Crystal; Space group; System; Method; Result
Ti2RuNi2Ag5; P4/mmm; -; DFT (PBEsol); volume 15 Å3/atom
CoCu; P-3m1; at 10 GPa; PBEsol+SOC; calculated electronic band gap 0.0 eV